[vdW-DF-cx] ZrCo2Si2 in I4/mmm: density of states within about 0.2 eV of the Fermi level = 0.508 states/eV per atom
[optB88-vdW] TaWO4 in P-42_1m, V_W (q = 0), vs. pure elements, 24 atoms/cell (remark: doubtful: it includes the strain energy of another functional's geometry): formation energy = 0.25 eV
[r²SCAN] NiIrGe2(010) surface in P2_1/m, 3.6 Å thick film: density of states within about 0.2 eV of the Fermi level = 0.613 states/eV per atom
[PBE] In3PAs2 in Imm2, (100) surface, 8.5 Å film: ionization potential = 4.93 eV